Computed values

Formula & Symmetry & Case & Method & Remark & Result \\
\hline
wolframite-type ScNbO4 & P2/c & Te substituting for Nb, 1 in 4 & GGA-PBEsol & doubtful: the moment doesn't fit the electron count, so bands are partly filled on this k-mesh & net spin magnetization integrated over the cell 0.566 Bohr magnetons; largest single-site spin moment (m$_{max}$) 0.084 Bohr magnetons \\
RhCoNiAl & I$\bar{4}$m2 & neutral Ni monovacancy, 32-atom supercell & r²SCAN & doubtful & net spin magnetization integrated over the cell 21.2 Bohr magnetons \\
ZrTiF6 & R-3m & Hf substituting for Zr, 1 in 4 & HSE & - & net spin magnetization integrated over the cell 0.000 Bohr magnetons; largest single-site spin moment (m$_{max}$) 1.417 Bohr magnetons \\
Bi4Ta2O11 & P-1 & P substituting for O (site 4 of 11), 1 in 22 & GGA-PBEsol & - & net spin magnetization integrated over the cell 1 Bohr magnetons; largest single-site spin moment (m$_{max}$) 0.408 Bohr magnetons \\
In$_6$AlPAs$_6$ & Imm2 & neutral In monovacancy (site 1 of 3), 28-atom supercell & LDA & doubtful & net spin magnetization integrated over the cell 0.000 Bohr magnetons; largest single-site spin moment (m$_{max}$) 0.000 Bohr magnetons \\
Ca$_5$P$_3$H & P6$_3$/mcm & neutral H monovacancy, 36-atom supercell & r2SCAN+D3(BJ) & - & net spin magnetization integrated over the cell 1 Bohr magnetons; largest single-site spin moment (m$_{max}$) 0.034 Bohr magnetons \\
CuPN$_2$ & I$\bar{4}$2d & Mo atom occupying a P lattice site, Mo doping level: 6.25% & r²SCAN & - & net spin magnetization integrated over the cell 1 Bohr magnetons \\
aluminum phosphate & Cmcm & neutral P monovacancy, 48-atom supercell & GGA-PBEsol & - & net spin magnetization integrated over the cell 5 Bohr magnetons; largest single-site spin moment (m$_{max}$) 1.183 Bohr magnetons \\